Q: What does HSE06 ΔSCF on r2SCAN+rVV10 geometries give for a C atom (bonded to 2 O and C) of intact adsorbed acetic acid on F-terminated amorphous Al$_{2}$O$_{3}$ (7.2 F nm⁻²) (at a coverage of 0.90/nm²) (remark: its lab check passed, but had no case like this; one small patch, and a learned potential made the glass; the surface is metastable, as it has a lower form; less sure, as electrons probably drifted into a level that the hole pulls down)?
A: The C 1s binding energy (referenced to the vacuum level of the adsorbate-free surface, calibrated to one measured line) is 297.04 eV.

Task: estimate the ωB97M-V//ωB97X-D3(BJ) result for gaseous BH2(OEt) (name: ethoxyborane).
Answer: energy change of the cation on relaxation from the neutral geometry -0.85 eV

Task: estimate the LAK result for LiSr$_{2}$Ge$_{3}$ (space group Fmmm) (r²SCAN geometry, a < b < c setting).
Answer: mean Fermi velocity v$_{F}$ 3.36 ×10⁵ m/s

Q: What does hybrid DFT (HSE06) give for La on Zr's site in HfZrO4 (space group Pc) (polar orthorhombic phase, Hf and Zr in alternate (001) planes, charge 0, spin 1/2, about C1 symmetry, nucleus: Zr with 7 O at 2.02 to 2.28 Å, 2.12 Å from the atom with the most spin) (remark: a lower, rearranged state exists)?
A: The quadrupole interaction constant eQV_zz/h for zirconium-91 is 36.9 MHz, the nuclear quadrupole coupling asymmetry η is 0.74, the N↑ − N↓ in the atom's Voronoi cell is -0.013 electrons, the spin-up minus spin-down s occupation in the atom's PAW sphere is -0.003 electrons and the d-orbital spin population in the atom's PAW sphere is -0.010 electrons.